Calculated properties

- PtBa (P6$_{3}$/mmc), (10$\bar{1}$2) surface: r²SCAN+rVV10 vacuum work function 2.51 eV
- MnCuS$_{2}$ (I$\bar{4}$2d), (102) surface: r2SCAN vacuum work function 5.70 eV
- Sn$_{4}$CuNi$_{2}$CoLi$_{4}$ (P2$_{1}$/m), (10$\bar{2}$) surface: r2SCAN vacuum work function 3.37 eV
- CsCl-type RhIn (Pm-3m), (210) surface: r2SCAN vacuum work function 4.37 eV
- Co$_{5}$Si (P6$_{3}$/mmc), (10$\bar{1}$0) surface: r2SCAN vacuum work function 4.73 eV
- CoFeTi$_{2}$ (Fm$\bar{3}$m), (110) surface: r2SCAN vacuum work function 4.39 eV
- Ti3V2As3 (P63/mcm), (10-10) surface: r²SCAN+rVV10 vacuum work function 4.64 eV
- Au$_{5}$AgCu$_{6}$ (C2/m), (40$\bar{1}$) surface: r2SCAN vacuum work function 4.88 eV
- Ir$_{5}$Si$_{4}$ (P2$_{1}$/m), (201) surface: r2SCAN vacuum work function 5.14 eV
- B20 CoSi (P2$_{1}$3), (110) surface, spin-paired calculation: r²SCAN+rVV10 vacuum work function 5.11 eV [measured: CoSi (P213): work function 4.87 eV (polycrystal)]
- half-Heusler SnIrTa, (110) surface: r2SCAN vacuum work function 4.52 eV
- NiTiScSi$_{2}$ (C2/m), (31$\bar{3}$) surface, spin-paired calculation: r2SCAN vacuum work function 4.00 eV
- Pt5Te6 (R-3m), (0001) surface: r²SCAN+D4 vacuum work function 4.72 eV
- Mn$_{4}$SiB$_{4}$ (Immm), (121) surface: r2SCAN vacuum work function 4.74 eV
- Ga$_{2}$Ru$_{2}$Th (Fddd), (010) surface: r2SCAN vacuum work function 4.16 eV
- TaTi$_{2}$CsS$_{6}$ (P$\bar{6}$c2), (11$\bar{2}$2) surface: r2SCAN vacuum work function 4.25 eV
- Cu$_{4}$Ac$_{3}$Si$_{4}$ (Pmmn), (001) surface: r2SCAN vacuum work function 2.33 eV
- Sb2TeSe5 (Cmcm), (010) surface: r²SCAN+rVV10 vacuum work function 5.23 eV
- PtGe$_{5}$As$_{2}$ (P$\bar{1}$), (10$\bar{1}$) surface: r²SCAN+rVV10 vacuum work function 4.65 eV
- CoSeS (P2$_{1}$3), (210) surface: r2SCAN vacuum work function 5.27 eV
- Ta$_{4}$Ca$_{2}$C$_{5}$ (P$\bar{3}$m1), (0001) surface: r2SCAN vacuum work function 3.81 eV
- Y$_{2}$C$_{2}$Te (I4$_{1}$/amd), (110) surface: r²SCAN+rVV10 vacuum work function 2.96 eV
- Zr$_{2}$Si$_{3}$ (Pmma), (001) surface: r2SCAN vacuum work function 4.24 eV
- Ta$_{6}$CN$_{2}$ (P$\bar{3}$1m), (0001) surface: r2SCAN vacuum work function 4.80 eV